DFT results

PtHf4C4Sn (P3m1, No. 156) by r²SCAN+rVV10 → calculated band gap 0.00 eV
AlB2P3 (P-3m1, No. 164) by r²SCAN+D4 → calculated band gap 0.00 eV
intermetallic Mg2AuCu3 (R-3m, No. 166) by DFT (PBE) → calculated band gap 0.00 eV
ordered Hf0.75Ti0.25N (Pmm2, No. 25), ε = -2.25% along [001], all other strain components zero by DFT (r2SCAN) → calculated band gap 0.00 eV